Calculated properties

1. monoclinic O2Zr, Nb_{Zr}–V_{O} complex, charge -2, spin 1/2, on the O site with 4 Zr at a mean 2.21 Å, about C1 symmetry, nucleus: Zr with 7 O at 2.05 to 2.28 Å, 3.47 Å from the atom with the most spin: HSE06 (remark: hardly checked against measurements for such a metal; the isotropic part lacks core polarization) axial ⁹¹Zr hyperfine coupling b (A∥ = a + 2b) 0.50 MHz
2. HfO4Zr in Pc, monoclinic, F_{O}–N_{O} complex, polar orthorhombic phase, Hf and Zr in alternate (001) planes, charge -1, spin 1/2, on the O site with 1 Hf and 2 Zr at a mean 2.11 Å and the O site with 2 Hf and 2 Zr at a mean 2.19 Å, about C1 symmetry, nucleus: Zr with 6 O at 2.11 to 2.41 Å and 1 F at 2.17 Å, with the most spin: r2SCAN on HSE06 geometries (remark: hardly checked against measurements for such a metal; the orbital term is left out, and may be large; the isotropic part lacks core polarization; in a test radical the isotropic part was over 25% off the all-electron value) axial ⁹¹Zr hyperfine coupling b (A∥ = a + 2b) -10.5 MHz